Computed values

low-density a-SiO2, one Kr atom, one amorphous cell, at its Si8O8 ring bottleneck, nearest atom 2.36 Å from the center in the gas-free matrix, minimum penetrant–matrix distance Kr–O 2.78 Å by PBE0-D3(BJ) on r²SCAN+rVV10 geometries (remark: not checked against measurements; the glass is a bond-switching model) => activation energy for permeation, from the gas phase to the top of the easiest path through the glass 1.05 eV, overall diffusion barrier along the optimal minimum-energy path (MEP) through the glass, referenced to the lowest-energy site 1.33 eV